First-principles data

Formula, Symmetry, System, Functional, Computed min. direct gap [eV]
C6H12S2, "P-1, #2", external pressure of 1.5 GPa, GLLB-SC, 3.873